the gas-phase reaction Se(NHtBu)2 → Se(NHtBu) + NHtBu by a collision-limit estimate on CCSD(T)//PBE0-D3(BJ) (remark: not checked against measurements) -> log10(k∞,max/s⁻¹) at 200 °C -2.1, log10(k∞,max/s⁻¹) at 300 °C 2.0, log10(k∞,max/s⁻¹) at 400 °C 4.8
H₂ on W(110) by RPBE//rev-vdW-DF2 (remark: the same calculation in rev-vdW-DF2 missed its lab check) -> surface binding energy of the adsorbate, Eb (negative if bound) -0.25 eV
quartz (SiO₂) (P3₂21), substitutional Sc on the Si site, net spin 2 μB at charge +1 and 1 μB at charge 0, in a metastable form at charge +1 by DFT-HSE06 (remark: the same atoms are lower as another defect) -> mass-weighted displacement ΔQ between charge states +1 and 0 1.88 amu^½ Å, peak atomic displacement for the +1/0 charge-state pair 0.16 angstrom
amorphous indium zinc oxide with an atomic In:Zn ratio of 1:1, O atom (bonded to 3 In and 1 Zn; 3.23 Å from the defect) at an O vacancy holding one H (charge +1; as H on metal; the missing O was bonded to 3 In and 1 Zn; nearest metals In at 2.0 Å, In at 2.3 Å, In at 2.5 Å, Zn at 2.6 Å and Zn at 2.6 Å) by LAK on r2SCAN geometries (remark: such values missed their lab check; a learned potential made the glass) -> ¹⁷O quadrupole coupling constant (C_Q) 2.15 MHz
an isolated pair of neutral Sr and Cd atoms, lowest electronic state found, head-on collision, by centre-of-mass energy by scalar-relativistic MP2 (remark: not checked against measurements) -> classical turning point at 1 eV 2.699 angstrom, classical turning point at 3 eV 2.323 angstrom, classical turning point at 10 eV 1.867 angstrom, classical turning point at 100 eV 1.181 angstrom, classical turning point at 300 eV 0.926 angstrom, classical turning point at 1000 eV 0.684 angstrom
Si dangling bond bonded to two Si atoms and one O atom near the SiO₂/strained Si₀.₇₅Ge₀.₂₅(001) interface, Si₀.₇₅Ge₀.₂₅ at the in-plane lattice constant of Si, 0.7 Å into the Si0.75Ge0.25 from interface 2, total charge 0, reaction: Si• + HF → Si-F + H by r2SCAN + transition-state theory with a kT/h prefactor (remark: one path at one site in one model; the released atom ends up bonded, not free; not checked against measurements) -> log10(kf/s⁻¹) with zero-point energy correction at 125 °C 5.0, log10(kf/s⁻¹) with zero-point energy correction at 400 °C 8.5, log10 of the ZPE-corrected reverse rate constant in s⁻¹ at 125 °C -7.9, log10 of the ZPE-corrected reverse rate constant in s⁻¹ at 400 °C 0.8
F on O's site in amorphous Ga-Zn oxide (Ga:Zn = 1:2), at an O site originally bonded to Zn at 1.95 Å, Zn at 1.97 Å, Zn at 2.00 Å, Zn at 2.02 Å by DFT-HSE06 (remark: a learned potential made the glass; not checked against measurements; one site in one model) -> reaction energy ΔE for V_O (charge 0) + ½F₂ → filled site (charge +1) with EF at the conduction band minimum (negative if favourable) -4.42 eV, reaction energy ΔE for V_O (charge +2) + ½F₂ → filled site (charge +1) with EF at the conduction band minimum (negative if favourable) -4.89 eV
reaction of SiF(NH₂)₃ with H₃PO₄ in aqueous solution to form NH₃ and SiF(NH₂)₂(OP(O)(OH)₂), undissociated molecules at 1 mol/L in pure water, no explicit solvent by PBE0-D3(BJ)/SMD//B3LYP-D4 (remark: checked against only a few measurements) -> reaction free energy at 25 °C -51.2 kJ mol⁻¹